First-principles data

Calculations on the (010) PdNiGe2 surface [Pmc2_1] (12.0 Å thick) with DFT-r2SCAN (remark: doubtful: it includes the strain energy of another functional's geometry) yield a surface energy γ of 1.58 J/m².
Calculations on the (11-20) PtIr surface [R-3m] (9.6 Å thick) with DFT-PBE (remark: doubtful: it includes the strain energy of another functional's geometry) yield a surface energy γ of 2.34 J/m².
With DFT-r2SCAN, we obtain for the (100) surface of HfVSi [P4/nmm] (9.1 Å film) a surface energy γ of 2.80 J/m².
Calculations on the (100) FeNiB2 surface [Pmn2_1] (7.7 Å thick) with DFT-r2SCAN (remark: doubtful) yield a surface energy γ of 3.21 J/m².
With PET-OMat-S (machine-learned potential), we obtain for the (111) surface of L12 LaPd3 [Pm-3m] (7.2 Å film) a surface energy γ of 1.00 J/m².
Calculations on the (11-20) Zn3S2Se surface [P3m1] (5.8 Å thick) with PBE+D3(BJ) (remark: doubtful: it includes the strain energy of another functional's geometry) yield a surface energy γ of 0.65 J/m².
Calculations on the (11-20) Cs2NaBr3 surface [P-3m1] (4.7 Å thick) with DFT-PBEsol yield a surface energy γ of 0.13 J/m².
Calculations on the (001) surface of Ni3Sn4 [C2/m] (5.0 Å film) with DFT-PBEsol yield a surface energy γ of 1.02 J/m².
Calculations on the (100) rutile titanium dioxide surface [P4_2/mnm] (13.9 Å thick) with SevenNet-l3i5 (machine-learned potential) yield a surface energy γ of 0.63 J/m². As measured, TiO2 (rutile, P42/mnm) has a mean surface energy of 2.2 J/m² (surface enthalpy).
With DFT (LDA), we obtain for the (100) InAl4P3As2 surface [Imm2] (8.0 Å thick) (remark: doubtful: it includes the strain energy of another functional's geometry) a surface energy γ of 0.93 J/m².
With DFT-PBEsol, we obtain for the (11-20) surface of GaAlP2 [R3m] (7.7 Å film) a surface energy γ of 0.93 J/m².
Calculations on the (111) LuGa3 surface [Pm-3m] (7.2 Å thick) with DFT-PBEsol yield a surface energy γ of 1.15 J/m².
Calculations on the (10-10) surface of In3AlGa2N6 [P31m] (5.1 Å film) with PET-OMat-S+D3(BJ) (machine-learned potential) yield a surface energy γ of 1.63 J/m².
With DFT-PBE, we obtain for the (110) surface of TiCoCuAl [P4mm] (7.9 Å film) (remark: doubtful: it includes the strain energy of another functional's geometry) a surface energy γ of 1.60 J/m².
Calculations on the (100) surface of D022 VPt3 [I4/mmm] (7.7 Å film) with PET-OMat-S (machine-learned potential) yield a surface energy γ of 2.20 J/m².
Calculations on the (010) ordered Zr0.5Ti0.5Si surface [Pmc2_1] (10.3 Å thick) with PET-OMAD-S (machine-learned potential) yield a surface energy γ of 2.33 J/m².